{"formula": "CrFe₈Ge₃", "sg": "C2, no. 5", "case": "close dopant pair", "xc": "DFT (r2SCAN)", "density of states within about 0.4 eV of the Fermi level [states/eV per atom]": 0.546, "spin polarisation near the Fermi level [%]": -13.44, "net spin moment of the cell [μB]": 38.86, "largest spin moment on one atom [μB]": 2.539}
{"formula": "SrMgTiPt₂ (100) surface", "sg": "I-4m2, no. 119", "case": "t_film = 6.4 Å", "xc": "DFT (r2SCAN)", "mean distance to the nearest neighbour [Å]": 2.674, "distance between the film's outermost nuclei [Å]": 4.417, "shortest distance between two atoms [Å]": 2.472}
{"formula": "La₂Ru₂Zn", "sg": "C2/m, no. 12", "xc": "hybrid DFT (HSE06)", "density of states within about 0.4 eV of the Fermi level [states/eV per atom]": 0.489}
{"formula": "Ga₂SeTe₂ (010) surface", "sg": "Cc, no. 9", "case": "t_film = 14.0 Å", "xc": "DFT (LDA)", "ionization energy [eV]": 5.40}